Formula & Symmetry & System & Theory & Result \\
\hline
TiNiGe & P$\bar{6}$2m & - & r2SCAN & density of states within about 0.2 eV of the Fermi energy 0.590 states/eV per atom \\
LaPtGe$_2$Si & I4mm & - & PBEsol & density of states within about 0.2 eV of the Fermi energy 0.274 states/eV per atom; Drude ħω_p (rms average over x, y and z) 4.637 eV; basal-plane Drude plasma energy ħω_p 5.263 eV; intraband plasma frequency ω$_p$ (E ∥ c) 3.017 eV; direction-averaged resistivity scaling figure of merit (ρ$_{0λ}$) 18.42 10⁻¹⁶ Ω m²; basal-plane ρλ 14.59 10⁻¹⁶ Ω m² \\
WC-type RuB & - & -1% biaxial strain in the (10-10) plane & HSE06 & density of states within about 0.2 eV of the Fermi energy 0.200 states/eV per atom; mean Fermi velocity ⟨v$_F$⟩ 8.870 10⁵ m/s; elastic strain energy 4.803 meV/atom; mean in-plane stress σ$_∥$ (positive = tensile) -7.859 GPa \\
Ru & R-3m & - & optB86b-vdW & density of states within about 0.2 eV of the Fermi energy 0.890 states/eV per atom; mean Fermi velocity ⟨v$_F$⟩ 5.360 10⁵ m/s \\
CaCu$_2$Au$_3$ & P6/mmm & on the lattice of CaCu2Zn3 & vdW-DF2 & density of states within about 0.2 eV of the Fermi energy 0.318 states/eV per atom \\
Pb2Si3 & R-3m & - & PBEsol+SOC & density of states within about 0.2 eV of the Fermi energy 0.092 states/eV per atom \\
LaAuZn$_2$Ga & I4mm & - & HSE06 & density of states within about 0.2 eV of the Fermi energy 0.394 states/eV per atom \\
MnCo4Tl2In & Pmmm & - & WC & density of states within about 0.2 eV of the Fermi energy 0.846 states/eV per atom; electron spin polarization in an energy window around E$_F$ -2.32 %; maximum spin magnetic moment on a single atom 3.094 μB \\